Calculated properties

Task: estimate the ωB97M-V//r²SCAN+rVV10 result for the reaction O-H* + HfCp2Cl2 → O-Hf(C5H5)2Cl* + HCl (first ligand exchange) on hydroxylated α-cristobalite SiO2(101) with 4.9 single silanols per nm² (surface supercell of 1.63 nm²) (remark: r2SCAN+rVV10 missed its lab check on barriers).
Answer: activation energy with respect to the adsorbed reactant 0.50 eV, TS energy vs. separated reactants -0.44 eV, barrier for the back reaction of the adsorbed products 0.35 eV and energetic span of the reaction path, desorption included (largest rise from any state to a later one) 0.59 eV

Task: estimate the ωB97M-V//r²SCAN+rVV10 result for the reaction O-H* + SiMe3(NMe2) → O-SiMe3* + HNMe2 (first ligand exchange) on Si(100)-(2×1), with one OH and one H on each dimer, and every OH on the same side of the row (1.18 nm² cell) (remark: r2SCAN+rVV10 missed its lab check on barriers).
Answer: activation energy with respect to the adsorbed reactant 0.49 eV, TS energy vs. separated reactants -0.29 eV, barrier for the back reaction of the adsorbed products 1.03 eV and energetic span of the reaction path, desorption included (largest rise from any state to a later one) 0.49 eV